Task: estimate the r²SCAN result for the hafnium zirconium sulfide HfZrS (Imm2).
Answer: energy of mixing from Hf2S and Zr2S in the P63/mmc structure 1.539 meV/atom